DFT results

Formula, Theory, Specific resistance [fΩ m²]
(11-24) boundary between two Ru grains, "r2SCAN (our DFT code, on a learned potential's structure)", 0.6849
a Σ17(410) grain boundary in Cu with its roomy atom taken out, "LDA (SIESTA, on a learned potential's structure, single-ζ)", 0.2641
a (10-11) grain boundary in Ru with S for its tight atom, "LDA (SIESTA, on a learned potential's structure, single-ζ)", 0.7475
"S-doped Cu Σ3(111) GB (substitution at the open site, 2-fold cell)", "LDA (SIESTA, on a learned potential's structure, single-ζ)", 0.8149